Calculated properties

We ran hybrid DFT (HSE06) on B2Al2P3Sb (R3m) and found that its formation energy is -0.1 eV/atom. When Cd3ZnSe3Te (Cm) is calculated with hybrid DFT (HSE06), the lowest optical phonon at the zone centre (negative if imaginary) is 33.10 cm⁻¹. We ran hybrid DFT (HSE06) on AlB4P5 (R3m) and found that its volume is 13 Å³/atom. When InGeSb2 (R-3m) (lattice fixed to that of InSnSb2) is calculated with hybrid DFT (HSE06), the density of states within about 0.2 eV of the Fermi level is 0.520 states/eV per atom and the mean Fermi velocity is 9.488 10⁵ m/s. We ran optB86b-vdW on Hf2Nb2CN3 (P-3m1) and found that its formation energy is -1.4 eV/atom. When ordered Ga0.5Al1.5NSb (P-4m2) is calculated with DFT (PBEsol), the bulk modulus is 65 GPa. We ran MACE-MPA-0 (machine-learned potential) on Ag2SnTeO6 (R3) and found that its volume is 14 Å³/atom. When ordered Hg0.5Zn0.5S0.75Te0.25 (P3m1) is calculated with PBEsol+U, the volume is 24 Å³/atom. When Sc2AsPSe8 (P1) (lattice fixed to that of Au2AsPSe8) is calculated with rVV10, the lowest optical phonon at the zone centre (negative if imaginary) is 30.67 cm⁻¹. When BaNiSi2 (R3m) is calculated with SevenNet-0 (machine-learned potential), the lowest optical phonon at the zone centre (negative if imaginary) is 74.05 cm⁻¹. We ran hybrid DFT (HSE06) on Ag2Pd2SnSb (P4mm) and found that its density of states within about 0.2 eV of the Fermi level is 0.340 states/eV per atom. When ordered W0.5Mo0.5S2 (P-6m2) (-1% uniaxial deformation along [11-20]) is calculated with PBEsol on HSE06 bands + SOC, the electron mobility at 300 K (mean over directions) is 148.3 cm²/(V s), the electron mobility at 300 K (along the stress) is 192.4 cm²/(V s), the electron mobility at 300 K (across the stress, on average) is 126.2 cm²/(V s), the hole mobility at 300 K (mean over directions) is 588.0 cm²/(V s), the hole mobility at 300 K (along the stress) is 620.5 cm²/(V s) and the hole mobility at 300 K (across the stress, on average) is 571.7 cm²/(V s).